DFT results

the product complex of the vapor-phase ligand redistribution InF3 + SiH2I2 → InF2I + SiH2FI (singlet) was studied in ωB97X-D3(BJ), where its entropy at 298 K and 1 bar relative to the separated reactants equals -144.4 J/(mol K), its In-I distance (additional bond between the two reactants) equals 2.86 Å, its In-I Mayer bond order (additional bond between the two reactants) equals 0.41 and its total Hirshfeld charge on the first reactant's atoms equals -0.29 e.